At the HSE06 on r2SCAN geometries level, an O atom (bonded to 1 Ga and 3 Zn at 1.84 to 2.13 Å) in amorphous oxide of Ga and Zn in the atomic ratio 1:1 (defect-free, quenched sample 6) (remark: such values missed their lab check; a learned potential made the glass) shows a ¹⁷O C_Q of -3.23 MHz.

According to DFT-r2SCAN, an O atom (bonded to 4 In at 2.19 to 2.34 Å) in amorphous In-Ga oxide (In:Ga = 3:1) (defect-free, quenched sample 5) (remark: such values missed their lab check; a learned potential made the glass) has a ¹⁷O C_Q of 3.52 MHz and an asymmetry η_Q of the quadrupole coupling tensor of 0.16.

At the RPBE//rev-vdW-DF2 level, the reaction Ru(C6H6)(tmm)* → Ru(CH2C(CH)CH2)(C6H6)* + H* on Ru(0001) precovered with 10.1 O per nm² (1.59 nm² cell, tmm: trimethylenemethane) shows a difference in gas-referenced transition-state energy between the covered and clean surfaces (covered − clean) of 1.23 eV.

At the LAK with a full core hole on r2SCAN geometries level, an O atom (neighbours Ga at 1.84 Å (which has 4 O), Ga at 2.17 Å (5 O), In at 2.19 Å (7 O), In at 2.34 Å (5 O)) in amorphous oxide of In and Ga in the atomic ratio 1:2 (defect-free, quenched sample 4, rearranged to a lower form, 1 eV broadening, energy scale calibrated to ZnO's measured peak) (remark: not checked against measurements; a learned potential made the glass) shows an O K-edge absorption cross section at the 1st of 2 peaks of 1.11 Mb and an O K-edge XAS peak cross-section (peak 2 of 2) of 0.76 Mb.

At the G0W0@ωB97X-D3(BJ)//ωB97X-D3(BJ) level, gaseous GaCl2(OiPr) (name: dichloro(isopropoxo)gallium) (remark: not checked against measurements) shows an ionization energy of occupied level 8, counted from the highest, degenerate levels grouped of 13.6 eV, an ionization energy of occupied level 9, counted from the highest, degenerate levels grouped of 13.8 eV, an ionization energy of occupied level 10, counted from the highest, degenerate levels grouped of 14.1 eV, an ionization energy of occupied level 11, counted from the highest, degenerate levels grouped of 15.0 eV, an ionization energy of occupied level 12, counted from the highest, degenerate levels grouped of 15.4 eV and an ionization energy of occupied level 13, counted from the highest, degenerate levels grouped of 15.8 eV.

At the r2SCAN+rVV10 level, the reaction O(surface) + Cl2(g) → 2 Cl(surface) + 1/2 O2(g) on hexagonal La2O3(0001) surface, bare to begin with, after 1.7 O per nm² were each replaced by 2 Cl (1.20 nm² cell) (remark: not checked against measurements) shows a mean ΔE_rxn from zero up to this coverage of -2.14 eV.

According to DFT-r2SCAN, an O vacancy with extra NH, near the a-La2O3/a-SiO2 interface (1.8 Å into the amorphous La2O3 from interface 1) (remark: one site in one model; the defect moves or rebonds away from this site; a lower structure may be missing; the passivant doesn't stay bonded at the defect; includes a wider rearrangement of the stack; an unsure charge correction; not checked against measurements) has a binding energy (positive if bound) relative to a free NH radical, charge +2 before and after of 2.32 eV and a binding energy of NH relative to the isolated radical (Fermi energy at the a-La2O3 valence-band maximum, positive if favourable) of 7.69 eV.

According to PBEsol on rescaled r2SCAN geometries, an unsupported nanowire of diameter 0.75 nm with its axis along [100], made of tetragonal Al3Ru2 (I4/mmm) (10 atoms per repeat, as Al6Ru4) (remark: this method missed its lab check on elements' work functions) has a work function of 4.25 eV.

At the harmonic transition-state theory on rev-vdW-DF2 level, the reaction Ir(acac)(CO)2* → Ir(CH3C(O)CC(CH3)O)(CO)2* + H* on Ir(211) precovered with 2.2 Si per nm² (1.82 nm² cell, acac: acetylacetonate) (remark: this method missed its lab check on clean surfaces' barriers; may be too fast, as any rise to the separated fragments isn't counted) shows a log10 k_fwd (s⁻¹) at 200 °C of 8.8, a log10 k_fwd (s⁻¹) at 300 °C of 9.9, a log10 k_fwd (s⁻¹) at 400 °C of 10.7 and a log₁₀ of the surface reaction probability per collision from the gas phase at 300 °C of 0.0.

According to PBEsol ΔSCF on r2SCAN+rVV10 geometries, a Ga atom (bonded to 3 C, and to O of the surface) of intact adsorbed GaEt3 on bare m-ZrO2(-111) surface (coverage 0.75 per nm²) (remark: its lab check passed, but had no case like this; its calibration, in a metal, may not carry over) has a Ga 2p3/2 BE (vs. E_vac of the adsorbate-free surface, one-point calibration to experiment) of 1120.83 eV.

According to DFT-HSE06, the complex formed by Zr on the Al site and Zr on the Al site in α-alumina (charge -1, spin 1/2, about Ci symmetry, nucleus: Al with 6 O at 1.74 to 2.05 Å, 3.33 Å from the atom with the most spin, mean of 2 alike) (remark: the isotropic part lacks core polarization) has an a_iso(²⁷Al) of 17.7 MHz and a ²⁷Al anisotropic hyperfine constant b (A∥ = a + 2b) of 1.07 MHz.

At the rev-vdW-DF2 level, an ordered monolayer of the carboxylic acid C13H26O2 (R-COOH → RCOO* + H*, R = dodecyl, H* on a surface anion) on rutile TiO2, clean (110) surface (5.23 molecules per nm², 2 per cell) (remark: this kind of calculation missed its lab check; sensitive to the slab's thickness; not every molecule is bonded to the surface; protons moved, so the layer isn't quite the equation's product) shows a ML thickness (top atom of uncoated substrate to top atom of film, leaving out H) of 16.0 Å.

According to r2SCAN+rVV10, a short-circuited metal-insulator-metal stack (metal: W(110), insulator: wurtzite AlN(0001)) (8 cation planes thick, bcc W strained to fit the film, abrupt single-domain model, polarized from bottom to top, with one N vacancy in the layer of cation plane 7 from the bottom, one per 42 Å², neutral cell, planes counted from the interface that the polarization points away from) (remark: not checked against measurements) has an out-of-plane polar cation–anion displacement in cation layer 1 of 0.58 Å, an out-of-plane polar cation–anion displacement in cation layer 2 of 0.58 Å, an out-of-plane polar cation–anion displacement in cation layer 3 of 0.58 Å, an out-of-plane polar cation–anion displacement in cation layer 4 of 0.58 Å, an out-of-plane polar cation–anion displacement in cation layer 5 of 0.58 Å and an out-of-plane polar cation–anion displacement in cation layer 6 of 0.58 Å.

According to HSE06 on r2SCAN geometries, an O atom (bonded to 4 In at 2.14 to 2.22 Å) (the lower in coupling of 2 such) in amorphous oxide of In and Zn in the atomic ratio 5:1 (defect-free, quenched sample 3) (remark: such values missed their lab check; a learned potential made the glass) has a ¹⁷O C_Q of -1.96 MHz.

According to r2SCAN on PBEsol geometries, amorphous Ru72Mo18N10 (melt-quenched) (remark: a learned potential made the glass) has a DOS at the Fermi level of 0.80 states/(eV atom).

At the binary-encounter-Bethe (BEB) theory on Hartree-Fock orbitals with an ωB97M-V threshold level, gaseous SiMe2(SiMe3) (name: dimethyl(trimethylsilyl)silicon) (remark: this method missed its lab check) shows a maximum total electron-impact ionization cross section of 21.7 Å².